Computed values

HSE06 predicts that a Ca substitutional on Rb in HfRb₂F₆ (space group P3̄m1) (sublattice concentration 1/6) has a theoretical widest gap near the Fermi level of 7.831 eV, a theoretical gap between filled and empty levels of 0.000 eV, a net spin moment of the cell of 1 μB and a largest spin moment on one atom of 0.092 μB. LDA predicts that Al₇GaAs₈ (space group Amm2) has a theoretical widest gap near the Fermi level of 1.356 eV and a theoretical gap between filled and empty levels of 1.356 eV. HSE06 gives Al substituting for Cd (site 1 of 2) in Cd2HgZn2Te5 (space group Cm) (1 in 6) (remark: doubtful) a theoretical widest gap near the Fermi level of 0.873 eV. HSE06 gives a neutral N vacancy in Zn₂AcPN₄ (space group I4̄2m) (32-atom supercell) a theoretical widest gap near the Fermi level of 1.876 eV and a theoretical gap between filled and empty levels of 0.000 eV.